Relaxed structures from a DFT study of SiMe3(NMe2) adsorbed on fluorinated wurtzite ZnO(0001), with 5.6 bridging F per nm²

They can include metastable forms and reference structures, such as a clean host or a free molecule. Learned potentials proposed many of the starting structures, and made any amorphous part.

A slab (C5F6H21NO48SiZn48), relaxed in r2SCAN+rVV10 with the first 54 atoms held:
130
Lattice="11.174 0 0 -5.587 9.677 0 0 0 32" pbc="T T F"
H 0.863 1.576 5
H 6.45 1.576 5
H 0.863 4.802 5
H 6.45 4.801 5
H 0.863 8.027 5
H 6.45 8.027 5
O 0.86 1.577 5.964
O 6.447 1.577 5.964
O 3.672 3.197 5.997
O 9.259 3.197 5.997
O 0.86 4.803 5.964
O 6.447 4.803 5.964
O -1.915 6.423 5.997
O 3.672 6.423 5.997
O 0.86 8.028 5.964
O 6.447 8.029 5.964
O -1.915 9.648 5.997
O 3.672 9.649 5.997
Zn 4.475 1.585 6.592
Zn 10.062 1.585 6.592
Zn 1.898 3.19 6.626
Zn 7.486 3.19 6.626
Zn -1.112 4.81 6.592
Zn 4.475 4.81 6.592
Zn -3.688 6.416 6.626
Zn 1.899 6.416 6.626
Zn -1.112 8.036 6.592
Zn 4.475 8.036 6.592
Zn -3.688 9.642 6.626
Zn 1.898 9.642 6.626
O 4.606 1.587 8.586
O 10.193 1.587 8.586
O 1.752 3.179 8.559
O 7.339 3.179 8.559
O -0.981 4.812 8.586
O 4.606 4.812 8.586
O 1.752 6.405 8.559
O 7.339 6.405 8.559
O -0.981 8.038 8.586
O 4.606 8.038 8.586
O -3.836 9.63 8.559
O 1.752 9.63 8.559
Zn 3.638 3.2 9.166
Zn 9.225 3.2 9.166
Zn -1.949 6.425 9.166
Zn 3.638 6.425 9.166
Zn -1.949 9.651 9.166
Zn 3.638 9.651 9.166
Zn 0.864 1.565 9.272
Zn 6.451 1.565 9.272
Zn 0.864 4.791 9.272
Zn 6.451 4.79 9.272
Zn 0.864 8.016 9.272
Zn 6.451 8.016 9.272
O 3.592 3.191 11.139
O 9.184 3.174 11.143
O -1.983 6.39 11.121
O 3.629 6.414 11.117
O -2.004 9.6 11.139
O 9.193 0.026 11.16
O 6.44 1.539 11.207
O 0.902 4.809 11.234
O 6.47 4.812 11.202
O 0.867 8.043 11.231
O 6.483 8.04 11.212
O 0.864 1.578 11.251
Zn 4.57 8.056 11.64
Zn 4.536 1.552 11.677
Zn -1.023 4.792 11.697
Zn 4.58 4.797 11.72
Zn -1.044 7.989 11.749
Zn 10.158 1.617 11.843
Zn 1.784 3.178 11.95
Zn 7.332 3.172 11.861
Zn 1.82 6.448 11.872
Zn 7.381 6.418 11.926
Zn -3.81 9.644 11.958
Zn 1.786 9.644 11.953
O 4.463 1.503 13.607
O -0.958 4.719 13.633
O 4.541 8.062 13.559
O 4.605 4.78 13.654
O -1.088 7.882 13.691
O 10.156 1.704 13.845
O 7.243 3.1 13.806
O 1.908 6.508 13.864
O 7.378 6.454 13.874
O 1.797 3.227 13.966
O -3.8 9.646 13.964
O 1.804 9.634 13.962
Zn 3.753 3.172 14.268
Zn 9.092 3.284 14.298
Zn 0.836 4.94 14.295
Zn 3.812 6.421 14.264
Zn -1.884 9.537 14.282
Zn 3.727 9.658 14.275
Zn 6.225 1.537 14.511
Zn -1.91 6.243 14.476
Zn 0.698 8.014 14.526
Zn 6.29 7.997 14.475
Zn 6.409 4.795 14.619
Zn 0.782 1.549 14.701
F -0.066 6.315 15.646
F -0.306 9.58 15.645
F 5.262 3.066 15.67
F 8.397 4.704 15.663
F 5.324 6.425 15.651
F 5.239 9.443 15.654
H 2.216 3.725 16.274
H 9.036 1.319 16.365
H 3.19 1.565 16.458
N 1.125 1.982 16.787
H 0.538 4.032 16.79
H 2.19 0.152 16.895
H 9.258 3.007 16.909
C 1.428 3.421 16.969
C 2.36 1.213 17.084
C 9.306 1.955 17.21
H 5.512 8.689 17.743
Si -0.217 1.509 17.95
H 8.528 1.83 17.969
H 1.789 3.634 17.979
H 2.678 1.338 18.126
C 5.533 9.429 18.539
H -4.734 9.299 19.133
H 4.689 9.23 19.208
H -0.246 3.63 19.31
C -0.025 2.575 19.482
H 0.969 2.502 19.931
H -0.737 2.211 20.228

A slab (C5F6H21NO48SiZn48), relaxed in r2SCAN+rVV10 with the first 54 atoms held:
130
Lattice="11.174 0 0 -5.587 9.677 0 0 0 32" pbc="T T F"
H 0.863 1.576 5
H 6.45 1.576 5
H 0.863 4.802 5
H 6.45 4.801 5
H 0.863 8.027 5
H 6.45 8.027 5
O 0.86 1.577 5.964
O 6.447 1.577 5.964
O 3.672 3.197 5.997
O 9.259 3.197 5.997
O 0.86 4.803 5.964
O 6.447 4.803 5.964
O -1.915 6.423 5.997
O 3.672 6.423 5.997
O 0.86 8.028 5.964
O 6.447 8.029 5.964
O -1.915 9.648 5.997
O 3.672 9.649 5.997
Zn 4.475 1.585 6.592
Zn 10.062 1.585 6.592
Zn 1.898 3.19 6.626
Zn 7.486 3.19 6.626
Zn -1.112 4.81 6.592
Zn 4.475 4.81 6.592
Zn -3.688 6.416 6.626
Zn 1.899 6.416 6.626
Zn -1.112 8.036 6.592
Zn 4.475 8.036 6.592
Zn -3.688 9.642 6.626
Zn 1.898 9.642 6.626
O 4.606 1.587 8.586
O 10.193 1.587 8.586
O 1.752 3.179 8.559
O 7.339 3.179 8.559
O -0.981 4.812 8.586
O 4.606 4.812 8.586
O 1.752 6.405 8.559
O 7.339 6.405 8.559
O -0.981 8.038 8.586
O 4.606 8.038 8.586
O -3.836 9.63 8.559
O 1.752 9.63 8.559
Zn 3.638 3.2 9.166
Zn 9.225 3.2 9.166
Zn -1.949 6.425 9.166
Zn 3.638 6.425 9.166
Zn -1.949 9.651 9.166
Zn 3.638 9.651 9.166
Zn 0.864 1.565 9.272
Zn 6.451 1.565 9.272
Zn 0.864 4.791 9.272
Zn 6.451 4.79 9.272
Zn 0.864 8.016 9.272
Zn 6.451 8.016 9.272
O 3.585 3.235 11.14
O -1.956 6.419 11.118
O 3.6 6.44 11.12
O -1.997 9.643 11.141
O 3.6 9.664 11.142
O 6.433 1.611 11.207
O 9.196 3.128 11.16
O 0.893 4.792 11.212
O 6.451 4.781 11.231
O 0.882 8.015 11.202
O 6.489 8.014 11.232
O 0.863 1.569 11.25
Zn -1.019 4.777 11.645
Zn 4.531 1.605 11.686
Zn -1.007 8.038 11.722
Zn 4.561 8.04 11.688
Zn 4.543 4.847 11.756
Zn 10.161 1.54 11.856
Zn 1.775 3.186 11.946
Zn 7.376 3.181 11.948
Zn 1.793 6.412 11.932
Zn 7.408 6.375 11.867
Zn 1.746 9.656 11.853
Zn -3.807 9.646 11.95
O 4.447 1.647 13.62
O -1.052 4.755 13.564
O 4.622 8.099 13.621
O 4.5 4.95 13.701
O -0.982 8.046 13.658
O 7.25 0.063 13.794
O 10.174 1.44 13.86
O 1.784 3.202 13.947
O 7.496 6.318 13.858
O 1.79 6.388 13.882
O 7.396 3.193 13.952
O -3.799 9.597 13.966
Zn 9.312 3.154 14.291
Zn 3.698 3.299 14.285
Zn -1.775 6.402 14.265
Zn 6.417 7.885 14.282
Zn 3.512 9.542 14.288
Zn -1.84 9.648 14.275
Zn 6.224 1.616 14.498
Zn 0.694 4.839 14.47
Zn 6.292 4.815 14.518
Zn 3.674 6.591 14.488
Zn 0.827 8.051 14.623
Zn 0.82 1.632 14.707
F 5.308 3.237 15.641
F 5.528 6.538 15.645
F 5.294 0.064 15.662
F -0.375 3.352 15.668
F -0.269 6.385 15.653
F 2.817 8.166 15.668
H -3.447 9.057 16.244
H 5.353 9.125 16.417
H 1.821 4.429 16.517
H 3.149 0.736 16.797
N 1.047 1.108 16.792
H 3.249 3.393 16.832
H 10.109 0.956 16.878
C 2.208 0.202 16.961
C -0.189 0.333 17.061
C 2.329 3.809 17.259
H -1.048 3.524 17.776
Si 1.217 2.497 17.981
H -3.349 9.436 17.96
H 2.648 4.479 18.062
H 5.36 9.645 18.095
C -0.428 3.127 18.575
H -0.979 2.355 19.116
H 3.13 1.566 19.326
H -0.229 3.935 19.285
C 2.083 1.82 19.5
H 1.585 0.943 19.919
H 2.057 2.598 20.269

A slab (C5F6H21NO48SiZn48), relaxed in r2SCAN+rVV10 with the first 54 atoms held:
130
Lattice="11.174 0 0 -5.587 9.677 0 0 0 32" pbc="T T F"
H 0.863 1.576 5
H 6.45 1.576 5
H 0.863 4.802 5
H 6.45 4.801 5
H 0.863 8.027 5
H 6.45 8.027 5
O 0.86 1.577 5.964
O 6.447 1.577 5.964
O 3.672 3.197 5.997
O 9.259 3.197 5.997
O 0.86 4.803 5.964
O 6.447 4.803 5.964
O -1.915 6.423 5.997
O 3.672 6.423 5.997
O 0.86 8.028 5.964
O 6.447 8.029 5.964
O -1.915 9.648 5.997
O 3.672 9.649 5.997
Zn 4.475 1.585 6.592
Zn 10.062 1.585 6.592
Zn 1.898 3.19 6.626
Zn 7.486 3.19 6.626
Zn -1.112 4.81 6.592
Zn 4.475 4.81 6.592
Zn -3.688 6.416 6.626
Zn 1.899 6.416 6.626
Zn -1.112 8.036 6.592
Zn 4.475 8.036 6.592
Zn -3.688 9.642 6.626
Zn 1.898 9.642 6.626
O 4.606 1.587 8.586
O 10.193 1.587 8.586
O 1.752 3.179 8.559
O 7.339 3.179 8.559
O -0.981 4.812 8.586
O 4.606 4.812 8.586
O 1.752 6.405 8.559
O 7.339 6.405 8.559
O -0.981 8.038 8.586
O 4.606 8.038 8.586
O -3.836 9.63 8.559
O 1.752 9.63 8.559
Zn 3.638 3.2 9.166
Zn 9.225 3.2 9.166
Zn -1.949 6.425 9.166
Zn 3.638 6.425 9.166
Zn -1.949 9.651 9.166
Zn 3.638 9.651 9.166
Zn 0.864 1.565 9.272
Zn 6.451 1.565 9.272
Zn 0.864 4.791 9.272
Zn 6.451 4.79 9.272
Zn 0.864 8.016 9.272
Zn 6.451 8.016 9.272
O 3.617 3.22 11.136
O 9.186 3.185 11.102
O -2.002 6.439 11.138
O -1.957 9.607 11.14
O 3.581 9.656 11.147
O 6.47 1.529 11.208
O 0.872 1.606 11.226
O 0.866 4.781 11.21
O 6.496 4.801 11.226
O 3.593 6.404 11.17
O 0.843 8.03 11.224
O 6.467 8.052 11.232
Zn 4.564 1.577 11.661
Zn 10.134 1.604 11.738
Zn -1.055 4.805 11.691
Zn 4.612 4.795 11.735
Zn 4.557 8.052 11.661
Zn 1.815 0.009 11.872
Zn 7.386 3.143 11.883
Zn 1.804 3.204 11.944
Zn 1.707 6.412 11.886
Zn -1.03 7.993 11.856
Zn 7.376 6.426 11.954
Zn 1.762 9.606 11.979
O 4.532 1.612 13.582
O -1.074 4.776 13.591
O 4.544 8.024 13.639
O 10.096 1.621 13.673
O 4.694 4.881 13.718
O 7.377 3.015 13.822
O -1.04 7.948 13.81
O 1.858 0.106 13.868
O 1.883 3.24 13.93
O 1.736 6.384 13.878
O 7.284 6.523 13.942
Zn 3.608 6.4 13.961
O 1.792 9.545 13.974
Zn 3.799 3.237 14.323
Zn 6.378 8.209 14.311
Zn -1.821 9.646 14.265
Zn 3.704 9.67 14.269
Zn 6.288 1.511 14.467
Zn 0.715 1.66 14.502
Zn 9.242 3.255 14.468
Zn 0.662 4.767 14.493
Zn -1.956 6.29 14.49
Zn 6.533 4.67 14.553
Zn 0.762 7.937 14.831
F 5.41 9.588 15.596
F 5.23 0.174 15.683
F -0.185 3.131 15.667
F 5.331 3.253 15.674
F 8.251 4.74 15.679
F -0.277 6.22 15.708
H 4.514 7.176 15.89
H 2.396 4.775 16.025
H 3.282 9.311 16.621
H 7.263 0.4 16.821
C 4.474 6.88 16.944
N 1.665 7.971 16.992
C 2.143 4.962 17.076
H 5.013 5.933 17.052
H 1.076 4.786 17.211
C 2.335 9.279 17.167
H -0.271 8.7 17.444
H 5.021 7.657 17.479
Si 2.735 6.648 17.592
H 2.693 4.211 17.652
H -0.025 6.99 17.825
C 0.436 7.975 17.84
H 2.569 9.477 18.222
H 0.683 8.255 18.87
C 2.816 6.709 19.458
H 3.616 6.042 19.79
H 3.046 7.706 19.839
H 1.891 6.372 19.926

A slab (F6H6O48Zn48), relaxed in r2SCAN+rVV10 with the first 54 atoms held:
108
Lattice="11.174 0 0 -5.587 9.677 0 0 0 28" pbc="T T F"
H 0.863 1.576 5
H 6.45 1.576 5
H 0.863 4.802 5
H 6.45 4.801 5
H 0.863 8.027 5
H 6.45 8.027 5
O 0.86 1.577 5.964
O 6.447 1.577 5.964
O 3.672 3.197 5.997
O 9.259 3.197 5.997
O 0.86 4.803 5.964
O 6.447 4.803 5.964
O -1.915 6.423 5.997
O 3.672 6.423 5.997
O 0.86 8.028 5.964
O 6.447 8.029 5.964
O -1.915 9.648 5.997
O 3.672 9.649 5.997
Zn 4.475 1.585 6.592
Zn 10.062 1.585 6.592
Zn 1.898 3.19 6.626
Zn 7.486 3.19 6.626
Zn -1.112 4.81 6.592
Zn 4.475 4.81 6.592
Zn -3.688 6.416 6.626
Zn 1.899 6.416 6.626
Zn -1.112 8.036 6.592
Zn 4.475 8.036 6.592
Zn -3.688 9.642 6.626
Zn 1.898 9.642 6.626
O 4.606 1.587 8.586
O 10.193 1.587 8.586
O 1.752 3.179 8.559
O 7.339 3.179 8.559
O -0.981 4.812 8.586
O 4.606 4.812 8.586
O 1.752 6.405 8.559
O 7.339 6.405 8.559
O -0.981 8.038 8.586
O 4.606 8.038 8.586
O -3.836 9.63 8.559
O 1.752 9.63 8.559
Zn 3.638 3.2 9.166
Zn 9.225 3.2 9.166
Zn -1.949 6.425 9.166
Zn 3.638 6.425 9.166
Zn -1.949 9.651 9.166
Zn 3.638 9.651 9.166
Zn 0.864 1.565 9.272
Zn 6.451 1.565 9.272
Zn 0.864 4.791 9.272
Zn 6.451 4.79 9.272
Zn 0.864 8.016 9.272
Zn 6.451 8.016 9.272
O 3.606 3.18 11.13
O 9.183 3.204 11.146
O -1.979 6.407 11.108
O 3.624 6.442 11.143
O -2.02 9.635 11.124
O 0.885 1.602 11.233
O 6.425 1.586 11.227
O 0.871 4.84 11.232
O 6.469 4.756 11.207
O 0.866 8.006 11.207
O 6.495 8.024 11.229
O 3.604 9.625 11.166
Zn 10.151 1.598 11.673
Zn 4.568 4.8 11.682
Zn -1.051 8.027 11.712
Zn 4.617 8.017 11.749
Zn 4.519 1.544 11.763
Zn -1.037 4.828 11.764
Zn 1.798 3.238 11.894
Zn 1.81 6.436 11.949
Zn 7.392 6.369 11.885
Zn 1.721 9.635 11.856
Zn 7.371 3.168 11.964
Zn -3.806 9.652 11.971
O 10.127 1.547 13.641
O 4.543 4.798 13.608
O -1.042 8.017 13.615
O 4.413 1.481 13.698
O -1.068 4.835 13.704
O 4.699 8.091 13.742
O 7.401 6.226 13.82
O 1.743 9.631 13.849
O 1.823 3.34 13.896
O 1.909 6.493 13.934
O 1.677 0.061 13.956
O 7.402 3.085 13.961
Zn 3.615 9.613 13.968
Zn 3.729 3.184 14.284
Zn 9.313 3.192 14.33
Zn 3.817 6.44 14.33
Zn 0.771 1.743 14.358
Zn 6.214 1.525 14.544
Zn 6.303 4.721 14.509
Zn 0.731 4.917 14.506
Zn -1.907 6.482 14.471
Zn 0.694 8.03 14.529
Zn -1.964 9.506 14.51
Zn 6.553 7.875 14.551
F -0.24 3.047 15.624
F 5.305 3.185 15.623
F 5.387 6.383 15.642
F -0.121 6.404 15.659
F -2.88 7.972 15.664
F -0.166 9.627 15.67
